Task: estimate the LDA result for Li4CdN2 (space group No. 12) (-1.2% biaxial strain parallel to (0001)).
Answer: calculated smallest direct gap 1.354 eV

Task: estimate the PET-OMat-S (machine-learned potential) result for BaLi4Sb2 (space group No. 166).
Answer: volume 25.0 Å³/atom

Task: estimate the LDA result for CoAl3 (space group No. 194) (ε_[0001] = +1.5%, uniaxial).
Answer: density of states within about 0.2 eV of the Fermi level 0.208 states/eV per atom, energy relative to the unstrained cell 2.759 meV/atom and uniaxial stress, positive in tension 4.282 GPa

Task: estimate the r²SCAN result for Ge3Sn4C3 (space group No. 160) (external pressure of 2.5 GPa).
Answer: change in volume -3.316 %

Q: What does HISS give for Mn5Si2Al (space group No. 139)?
A: The calculated band gap is 0.00 eV.

Q: What does r²SCAN give for CaMg6La (space group No. 187) (remark: without LO-TO splitting)?
A: The highest zone-center phonon frequency is 231 cm-1.

Task: estimate the LDA result for silver cyanide (space group No. 160) (+0.5% biaxial strain parallel to (11-20)) (remark: doubtful: it relaxed to a cell whose proportions differ from the given one's by over 8%).
Answer: hole mass (harmonic mean over directions) 1.175 m_e, energy relative to the unstrained cell 0.630 meV/atom and mean in-plane stress, positive in tension 1.359 GPa

Q: What does PBEsol give for Dy2IrRu3Si4 (space group No. 21)?
A: The volume is 16.2 Å³/atom.

Q: What does LDA give for HfPtSe4 (space group No. 1) (Cm-type order, 67% pairs of dissimilar atoms) (remark: doubtful: it includes the strain energy of another functional's geometry)?
A: The energy relative to the C2/m order is 20.92 meV/atom.

Task: estimate the PET-OMAD-S (machine-learned potential) result for Y2Ga4ScAlN8 (space group No. 38) (ε_[001] = -3%, uniaxial).
Answer: energy relative to the unstrained cell 2.617 meV/atom and uniaxial stress, positive in tension -1.846 GPa

Task: estimate the HISS result for KHI2 (space group No. 166).
Answer: bulk modulus 8 GPa

Q: What does PBEsol+D3(BJ)-ATM+SOC give for Sb2InSn (space group P4/mmm) (-1% biaxial strain in the (001) plane) (remark: doubtful)?
A: The energy relative to the unstrained cell is 3.101 meV/atom.